First-principles data

According to rVV10, GeSnS₂Se₂ [Cm] (remark: without LO-TO splitting) has a top zone-centre optical mode of 299 1/cm.